Computed values

Calculations on the reaction Ru(tmm)(CO)3 → Ru(tmm)(CO)2* + CO* (Ru(tmm)(CO)3 = tricarbonyl(trimethylenemethane)ruthenium) at a full inhibitor layer of butanal (bound by butanal → C4H7O* + ½ H2; 4.0 per nm²) on clean tungsten (110) surface (1.48 nm² supercell) with r²SCAN+rVV10 (remark: the inhibitors move aside, over an unknown barrier) yield a Bader charge of the reacting W atom at the transition state of 0.53 e, a Bader charge of the reacting Ru atom at the transition state of 0.86 e and a Bader charge of the reacting C atom at the transition state of 0.18 e.